DFT results

zirconium nickel germanide Zr3NiGe3 (space group #12); r²SCAN; Ge 4p electron count per atom (filled states): 3.0; occupied Ge 4p band center relative to the Fermi level: -3.56 eV
C2H12Cl2N8O10Sr (space group #2); r2SCAN+rVV10; average atomic basin volume of strontium from Bader analysis: 16.8 Å3; average atomic basin volume of carbon from Bader analysis: 3.9 Å3; average atomic basin volume of oxygen from Bader analysis: 16.0 Å3; average atomic basin volume of nitrogen from Bader analysis: 13.2 Å3; average atomic basin volume of hydrogen from Bader analysis: 3.3 Å3; average atomic basin volume of chlorine from Bader analysis: 5.3 Å3
strontium magnesium platinum antimonide Sr2MgPt4Sb3 (space group #115); r²SCAN; size of the Mg NMR quadrupolar coupling CQ: 4.05 MHz; highest-frequency Mg NQR line: 1.21 MHz
silver lead plutonium chloride AgPbPuCl6 (space group #102); r2SCAN+U; Js: 0.21 T
intermetallic Ti5Mn4In (space group #123); r²SCAN; partial DOS of Ti 3d states at EF per eV and Ti atom: 0.52; partial DOS of Mn 3d states at EF per eV and Mn atom: 0.61; partial DOS of In 5s states at EF per eV and In atom: 0.014; partial DOS of In 5p states at EF per eV and In atom: 0.19
VW2Ru9 (space group P4/mmm); r²SCAN; V-site Vzz: 0.28 ×10²¹ V/m²; asymmetry parameter η of the V EFG tensor: 0.00; size of the V NMR quadrupolar coupling CQ: 0.348 MHz; highest-frequency V NQR line: 0.075 MHz; W-site Vzz: -0.88 ×10²¹ V/m²; asymmetry parameter η of the W EFG tensor: 0.00
intermetallic Ba2Mg3Ga2 (space group #12); r²SCAN; formation enthalpy: -0.28 eV per atom
intermetallic Rh3Pt4Zn2 (space group #12); r²SCAN; average atomic basin volume of rhodium from Bader analysis: 14.3 Å3; average atomic basin volume of platinum from Bader analysis: 16.6 Å3; average atomic basin volume of zinc from Bader analysis: 10.0 Å3
hafnium tantalum nitride HfTa3N6 (space group #11); r²SCAN; reflectance dip wavelength: 710 nm; minimum reflectance of the dip: 25 %
intermetallic Ba3Au4In4 (space group #71); r²SCAN; Fermi-level density of states: 0.63 per eV per atom
intermetallic Sc3Hg4Cd (space group #166); r²SCAN; unscreened Drude plasma frequency ħω_p: 3.41 eV; minimum unscreened ħω_p over polarizations: 3.09 eV; lowest volume plasmon energy Ep: 11.93 eV; −ε′/ε″ (633 nm): 0.10; solar-weighted absorptance of an optically thick sample: 41 %; T_lum (film thickness 10 nm): 25 %
NaCo2(SeO4)2(OH)·H2O (space group #8); r2SCAN+U; effective mass of holes in the b direction: 2.7 m_e; m* of holes at 6° from the normal to (100): 4.8 m_e; mh at 6° to [001]: 17 m_e